We ran transition-state theory on rev-vdW-DF2//r2SCAN+rVV10 on the reaction Sb(CH3)3(g) → Sb(CH3)2* + CH3* (dissociative adsorption) at two neighbouring rebonded atoms at a step's foot (bare Si and bare Si) on otherwise hydrogen-covered silicon (001)-(2×1) surface with SB steps in the rebonded configuration (slab model with a 4.73 nm² lateral cell) (remark: r2SCAN+rVV10 missed its lab check on barriers) and found that its log10(rate/s⁻¹) per free site from the gas at 1 Torr, 400 °C is 2.4, its log10(rate/s⁻¹) per free site from the gas at 1 Torr, 600 °C is 2.1, its log10(rate/s⁻¹) per free site from the gas at 1 Torr, 800 °C is 2.0, its log10(rate/s⁻¹) per free site from the gas at 1 Torr, 1000 °C is 1.9, its log₁₀ of the first-order rate constant for reaction from the adsorbed state, in s⁻¹, at 400 °C is 3.6 and its log₁₀ of the first-order rate constant for reaction from the adsorbed state, in s⁻¹, at 600 °C is 5.6.
When the etch step (*O)2SiF2 + CHF3(g) → (*O)SiF3 + *OCHF2 (CHF3 breaking the Si-O back bond) on amorphous SiO2 with 4.1 × 10¹⁴ F atoms/cm² (at the Si atom initially bonded to two F (1.56, 1.58 Å) and two O (1.60, 1.61 Å), 1.61 Å bond cleaved, 1.45 nm² surface cell) is calculated with transition-state theory on HSE06-D3(BJ)//r2SCAN+rVV10 with a CCSD(T) cluster correction (remark: r2SCAN+rVV10 missed its lab check on barriers; one patch of a glass that a learned potential made; one site of one small amorphous model; the surface is metastable, as it has a lower form), the log10(r/s⁻¹) for barrier crossing per vacant site from the gas at 1 Torr and 25 °C is -42.0, the log10(r/s⁻¹) for barrier crossing per vacant site from the gas at 1 Torr and 250 °C is -23.3, the log10(r/s⁻¹) for barrier crossing per vacant site from the gas at 1 Torr and 600 °C is -13.1, the base-10 logarithm of the first-order rate constant in s⁻¹ for reaction of the adsorbed reactant at 25 °C is -35.6, the base-10 logarithm of the first-order rate constant in s⁻¹ for reaction of the adsorbed reactant at 250 °C is -15.4 and the base-10 logarithm of the first-order rate constant in s⁻¹ for reaction of the adsorbed reactant at 600 °C is -4.6.
When the reaction Si2H6(g) → SiH3* + SiH3* (dissociative adsorption; SiH3 goes to the Ge atom and SiH3 to the Si atom) at the two atoms of one dimer (bare Ge and bare Si) on otherwise hydrogen-terminated Ge(001) 2x1 surface (slab model with a 2.56 nm² lateral cell) is calculated with transition-state theory on HSE06-D3(BJ)//r2SCAN+rVV10 (remark: r2SCAN+rVV10 missed its lab check on barriers), the log10(rate/s⁻¹) per free site from the gas at 1 Torr, 300 °C is 1.2, the log10(rate/s⁻¹) per free site from the gas at 1 Torr, 400 °C is 1.3, the log10(rate/s⁻¹) per free site from the gas at 1 Torr, 500 °C is 1.4, the log₁₀ of the first-order rate constant for reaction from the adsorbed state, in s⁻¹, at 300 °C is 6.2, the log₁₀ of the first-order rate constant for reaction from the adsorbed state, in s⁻¹, at 400 °C is 7.1 and the log₁₀ of the first-order rate constant for reaction from the adsorbed state, in s⁻¹, at 500 °C is 7.8.
We ran transition-state theory on HSE06-D3(BJ)//r2SCAN+rVV10 on the etch step (*Ge)3GeCl + NH3(g) → (*Ge)3Ge(NH2) + HCl(g) (NH3 replacing Cl) on Ge(111) with a single chlorine atom chemisorbed on each first-layer germanium atom (simulation box with 1.25 nm² in-plane area) (remark: r2SCAN+rVV10 missed its lab check on barriers; other bonds change too) and found that its log10(r/s⁻¹) for barrier crossing per vacant site from the gas at 1 Torr and 25 °C is -7.5, its log10(r/s⁻¹) for barrier crossing per vacant site from the gas at 1 Torr and 250 °C is -3.6, its log10(r/s⁻¹) for barrier crossing per vacant site from the gas at 1 Torr and 600 °C is -1.4 and its base-10 logarithm of the first-order rate constant in s⁻¹ for reaction of the adsorbed reactant at 25 °C is -0.9.